Formula  Case  Theory  Shortest distance from the central rhenium atom to a ligand fluorine atom [angstrom]  Largest Re–F separation between centre and ligand [angstrom]  Smallest ∠(F–Re–F) [degrees]  θ<sub>max</sub>(F–Re–F) [degrees]
gaseous ReF5⁺  doublet, cation of: rhenium pentafluoride  ωB97X-D3(BJ)  1.754  1.815  89  176